PBE+U run on Eu3SrTa4O14 (Immm) finished: net moment = 1.0 μB/atom
PBE run on ordered Mg0.75Zn0.25O (No. 221), under uniaxial strain of +1% in the [110] direction finished: volume = 10 Å³/atom
LDA run on Lu-Co-In compound Lu2CoIn3 (No. 194), FM state finished: density of states within about 0.4 eV of the Fermi level = 0.704 states/eV per atom, largest spin moment on one atom = 0.000 μB
SevenNet-0+D3(BJ) (machine-learned potential) run on Ga2TeSe (R3m), +1% biaxial strain in the (0001) plane finished: volume = 27 Å³/atom